Simulation summary

Calculations on Fe10Ga5Sn (space group Immm, No. 71) with r²SCAN (remark: doubtful: it includes the strain energy of another functional's geometry) yield an energy of mixing from Fe5Ga3 and Fe5Sn3 in the Cmmm structure of 18.12 meV/atom.